DFT results

Task: estimate the r2SCAN+U result for tetragonal Mn<sub>4</sub>LaSr<sub>3</sub>O<sub>12</sub> in P-42m.
Answer: calculated E<sub>CBM</sub> − E<sub>VBM</sub> in the gapped spin channel 2.52 eV

Task: estimate the r²SCAN result for tetragonal Sc<sub>4</sub>NaF<sub>12</sub> in I4/mmm.
Answer: calculated E<sub>CBM</sub> − E<sub>VBM</sub> in the gapped spin channel 7.80 eV

Task: estimate the r²SCAN result for monoclinic ThLaBa<sub>2</sub>O<sub>6</sub> in P2<sub>1</sub>/c.
Answer: calculated E<sub>CBM</sub> − E<sub>VBM</sub> in the gapped spin channel 5.16 eV

Q: What does r2SCAN+rVV10 give for rhombohedral PuU<sub>3</sub>Rb<sub>4</sub>Te<sub>8</sub> in R-3m?
A: The calculated E<sub>CBM</sub> − E<sub>VBM</sub> in the gapped spin channel is 2.27 eV.